DFT results

monoclinic AuAl (space group #11), Al excess of 0.2 at.%, monoclinic cell setting with β = 92° by r2SCAN + transition-state theory with r2SCAN vibrations (remark: this method missed its lab check on diffusion in compounds; a lower path may exist) => local Arrhenius slope at 300 °C, as an activation energy, of the net-transport (not tracer) diffusivity of Au in the b direction 1.06 eV, base-10 logarithm of the net-transport diffusion coefficient of gold along [010], as distinct from its tracer value, in cm²/s at 100 °C -18.5, base-10 logarithm of the net-transport diffusion coefficient of gold along [010], as distinct from its tracer value, in cm²/s at 300 °C -14.0, base-10 logarithm of the net-transport diffusion coefficient of gold along [010], as distinct from its tracer value, in cm²/s at 400 °C -12.5, D<sub>0</sub>,b(Au), net-transport diffusion coefficient, not tracer 2e-05 cm²/s, ΔV* for Au diffusion ∥ b (net transport, not tracer) 0.65 atomic volumes